CaMg$_{2}$Cu$_{4}$, (100) film, about 8 Å thick (on the ordered crystal's own axes)
functional: HSE06
remark: doubtful
DOS within ~0.2 eV of E$_{F}$: 0.265 states/eV per atom

YPd$_{2}$Si$_{2}$, (100) film, about 8 Å thick
functional: PBEsol
electron work function: 4.35 eV

Ba$_{2}$BiNbO$_{6}$ (space group C2/m), tin on the bismuth site, 1 in 4
functional: mBEEF
remark: doubtful: it includes the strain energy of another functional's geometry
substitutional energy: 0.01 eV

SiC$_{2}$N$_{4}$ (space group Pn$\bar{3}$m), copper on the silicon site, 1 in 4
functional: LDA
cell spin magnetic moment: 2.909 μB
max. atomic spin moment m$_{s}$: 0.663 μB